Calculated properties

Compound; Symmetry; Case; Method; Result
A15 V3Sn; Pm-3n; -; LDA (VWN); near-Fermi-level density of states (DOS, window half-width ≈ 0.2 eV) 1.507 states/eV per atom
hcp Ti; -; at 1.5 GPa; AM05; "near-Fermi-level density of states (DOS, window half-width ≈ 0.2 eV) 1.044 states/eV per atom; average vF 2.642 10⁵ m/s"